First-principles data

crystal; symmetry; theory; result
Y6PtCu5; No. 65; r²SCAN; "unscreened plasma energy of free electrons 4.39 eV; least unscreened plasma energy over polarisations 4.33 eV; lowest plasmon 12.13 eV; plasmonic quality −ε1/ε2 at 633 nm 0.55; sunlight absorbed by an opaque piece 39 %; daylight through a 10 nm film 51 %"
NiZn8; No. 139; r²SCAN; "unscreened plasma energy of free electrons 7.88 eV; least unscreened plasma energy over polarisations 7.53 eV; lowest plasmon 12.74 eV; plasmonic quality −ε1/ε2 at 633 nm 0.93; sunlight absorbed by an opaque piece 24 %; daylight through a 10 nm film 19 %"
CeCo2Si2; No. 139; r²SCAN; "unscreened plasma energy of free electrons 3.46 eV; least unscreened plasma energy over polarisations 3.31 eV; lowest plasmon 16.25 eV; plasmonic quality −ε1/ε2 at 633 nm 0.06; sunlight absorbed by an opaque piece 47 %; daylight through a 10 nm film 33 %"
Sc5Ir2Ga5; No. 71; r²SCAN; "unscreened plasma energy of free electrons 2.35 eV; least unscreened plasma energy over polarisations 2.10 eV; lowest plasmon 14.58 eV; sunlight absorbed by an opaque piece 47 %; daylight through a 10 nm film 24 %; width of hyperbolic range 0.00 eV"
YNiGe; No. 62; r²SCAN; "unscreened plasma energy of free electrons 3.58 eV; least unscreened plasma energy over polarisations 3.14 eV; lowest plasmon 15.80 eV; sunlight absorbed by an opaque piece 52 %; daylight through a 10 nm film 33 %; width of hyperbolic range 0.00 eV"
Pd8Al2Se; No. 123; r²SCAN; "unscreened plasma energy of free electrons 2.94 eV; least unscreened plasma energy over polarisations 2.83 eV; plasmonic quality −ε1/ε2 at 633 nm 0.45; sunlight absorbed by an opaque piece 35 %; daylight through a 10 nm film 21 %; width of hyperbolic range 0.00 eV"
Ta3Mo; No. 129; r²SCAN; "unscreened plasma energy of free electrons 6.96 eV; least unscreened plasma energy over polarisations 5.59 eV; lowest plasmon 14.45 eV; sunlight absorbed by an opaque piece 35 %; daylight through a 10 nm film 23 %; width of hyperbolic range 0.00 eV"
Ni9Al2Sn; No. 123; r²SCAN; "unscreened plasma energy of free electrons 3.20 eV; least unscreened plasma energy over polarisations 2.90 eV; lowest plasmon 18.20 eV; plasmonic quality −ε1/ε2 at 633 nm 0.52; sunlight absorbed by an opaque piece 34 %; daylight through a 10 nm film 21 %"
LaNi4Si4; I4/m; r²SCAN; "unscreened plasma energy of free electrons 3.00 eV; least unscreened plasma energy over polarisations 2.89 eV; lowest plasmon 16.09 eV; sunlight absorbed by an opaque piece 49 %; daylight through a 10 nm film 21 %; width of hyperbolic range 0.00 eV"
Ru2GaB2; No. 139; r²SCAN; "unscreened plasma energy of free electrons 4.82 eV; least unscreened plasma energy over polarisations 1.49 eV; lowest plasmon 1.51 eV; width of clear window above plasmon 0.00 eV; sunlight absorbed by an opaque piece 50 %; daylight through a 10 nm film 28 %"
VSb2; No. 140; r²SCAN; "unscreened plasma energy of free electrons 2.22 eV; least unscreened plasma energy over polarisations 1.91 eV; lowest plasmon 17.89 eV; sunlight absorbed by an opaque piece 44 %; daylight through a 10 nm film 15 %; width of hyperbolic range 0.00 eV"
TmCo2B2C; No. 139; r²SCAN; "unscreened plasma energy of free electrons 3.22 eV; least unscreened plasma energy over polarisations 2.65 eV; lowest plasmon 20.01 eV; sunlight absorbed by an opaque piece 42 %; daylight through a 10 nm film 20 %; width of hyperbolic range 0.00 eV"
Sc2ZrRh3Si3; No. 38; r²SCAN; "unscreened plasma energy of free electrons 3.82 eV; least unscreened plasma energy over polarisations 1.72 eV; lowest plasmon 17.98 eV; sunlight absorbed by an opaque piece 46 %; daylight through a 10 nm film 27 %; width of hyperbolic range 0.39 eV"
Hf2Pd3Cu4; No. 12; r²SCAN; "unscreened plasma energy of free electrons 3.92 eV; least unscreened plasma energy over polarisations 3.55 eV; lowest plasmon 13.19 eV; sunlight absorbed by an opaque piece 47 %; daylight through a 10 nm film 23 %; width of hyperbolic range 0.00 eV"
YSc2Al2; No. 127; r²SCAN; "unscreened plasma energy of free electrons 2.78 eV; least unscreened plasma energy over polarisations 2.33 eV; lowest plasmon 13.73 eV; plasmonic quality −ε1/ε2 at 633 nm 0.26; sunlight absorbed by an opaque piece 44 %; daylight through a 10 nm film 41 %"
BaSrPt2Ga4; No. 38; r²SCAN; "unscreened plasma energy of free electrons 3.96 eV; least unscreened plasma energy over polarisations 3.34 eV; lowest plasmon 12.04 eV; plasmonic quality −ε1/ε2 at 633 nm 0.47; sunlight absorbed by an opaque piece 42 %; daylight through a 10 nm film 37 %"
CrFe; No. 129; r²SCAN; "unscreened plasma energy of free electrons 3.15 eV; least unscreened plasma energy over polarisations 0.64 eV; lowest plasmon 15.71 eV; sunlight absorbed by an opaque piece 43 %; daylight through a 10 nm film 15 %; width of hyperbolic range 0.15 eV"
SrPdCu; Imma; r²SCAN; "unscreened plasma energy of free electrons 3.70 eV; least unscreened plasma energy over polarisations 3.60 eV; lowest plasmon 7.90 eV; plasmonic quality −ε1/ε2 at 633 nm 0.18; sunlight absorbed by an opaque piece 40 %; daylight through a 10 nm film 31 %"
Ca2Ag2Sn; P4/mbm; r²SCAN; "unscreened plasma energy of free electrons 4.36 eV; least unscreened plasma energy over polarisations 3.16 eV; lowest plasmon 11.11 eV; plasmonic quality −ε1/ε2 at 633 nm 0.43; sunlight absorbed by an opaque piece 34 %; daylight through a 10 nm film 31 %"
Nb3BAs; Cmcm; r²SCAN; "unscreened plasma energy of free electrons 3.76 eV; least unscreened plasma energy over polarisations 3.53 eV; lowest plasmon 21.03 eV; sunlight absorbed by an opaque piece 43 %; daylight through a 10 nm film 22 %; width of hyperbolic range 0.00 eV"
Ca2La4Sb3N2; I4/mmm; r²SCAN+rVV10; "unscreened plasma energy of free electrons 1.85 eV; least unscreened plasma energy over polarisations 0.50 eV; lowest plasmon 0.75 eV; width of clear window above plasmon 0.40 eV; sunlight absorbed by an opaque piece 68 %; daylight through a 10 nm film 49 %"
Sr2ScPt3Ge4; No. 115; r²SCAN; "unscreened plasma energy of free electrons 4.02 eV; least unscreened plasma energy over polarisations 2.85 eV; lowest plasmon 13.68 eV; plasmonic quality −ε1/ε2 at 633 nm 0.00; sunlight absorbed by an opaque piece 44 %; daylight through a 10 nm film 29 %"
Sc2Zn2Al; No. 127; r²SCAN; "unscreened plasma energy of free electrons 4.23 eV; least unscreened plasma energy over polarisations 3.75 eV; lowest plasmon 13.99 eV; plasmonic quality −ε1/ε2 at 633 nm 0.26; sunlight absorbed by an opaque piece 38 %; daylight through a 10 nm film 28 %"
Mg2PtZn; Cmcm; r²SCAN; "unscreened plasma energy of free electrons 5.37 eV; least unscreened plasma energy over polarisations 5.13 eV; plasmonic quality −ε1/ε2 at 633 nm 0.56; sunlight absorbed by an opaque piece 31 %; daylight through a 10 nm film 23 %; mean interband ε2 from 800 to 2500 nm 39"
Ti2CuZn; No. 123; r²SCAN; "unscreened plasma energy of free electrons 5.29 eV; least unscreened plasma energy over polarisations 5.00 eV; lowest plasmon 14.91 eV; sunlight absorbed by an opaque piece 42 %; daylight through a 10 nm film 28 %; width of hyperbolic range 0.00 eV"
Sc4ZnSnO; No. 63; r²SCAN; "unscreened plasma energy of free electrons 1.33 eV; least unscreened plasma energy over polarisations 1.25 eV; lowest plasmon 13.28 eV; sunlight absorbed by an opaque piece 48 %; daylight through a 10 nm film 31 %; width of hyperbolic range 0.00 eV"
HfZrNiCu; Amm2; r²SCAN; "unscreened plasma energy of free electrons 3.25 eV; least unscreened plasma energy over polarisations 2.94 eV; lowest plasmon 15.03 eV; plasmonic quality −ε1/ε2 at 633 nm 0.19; sunlight absorbed by an opaque piece 41 %; daylight through a 10 nm film 27 %"
Sc3Sn4; No. 63; r²SCAN; "unscreened plasma energy of free electrons 2.88 eV; least unscreened plasma energy over polarisations 2.55 eV; lowest plasmon 14.27 eV; sunlight absorbed by an opaque piece 45 %; daylight through a 10 nm film 24 %; width of hyperbolic range 0.00 eV"
CaNi4Sn; No. 216; r²SCAN; "unscreened plasma energy of free electrons 3.39 eV; lowest plasmon 10.80 eV; plasmonic quality −ε1/ε2 at 633 nm 0.29; sunlight absorbed by an opaque piece 39 %; daylight through a 10 nm film 34 %; mean interband ε2 from 800 to 2500 nm 50"
La2Cu3InGa4; No. 115; r²SCAN; "unscreened plasma energy of free electrons 4.64 eV; least unscreened plasma energy over polarisations 3.65 eV; lowest plasmon 13.24 eV; plasmonic quality −ε1/ε2 at 633 nm 0.13; sunlight absorbed by an opaque piece 41 %; daylight through a 10 nm film 26 %"
ScNi3P2; No. 12; r²SCAN; "unscreened plasma energy of free electrons 2.37 eV; least unscreened plasma energy over polarisations 1.87 eV; lowest plasmon 19.92 eV; sunlight absorbed by an opaque piece 47 %; daylight through a 10 nm film 28 %; width of hyperbolic range 0.00 eV"
ScZrAs2; No. 141; r²SCAN; "unscreened plasma energy of free electrons 4.57 eV; least unscreened plasma energy over polarisations 3.61 eV; lowest plasmon 18.00 eV; sunlight absorbed by an opaque piece 54 %; daylight through a 10 nm film 38 %; width of hyperbolic range 0.00 eV"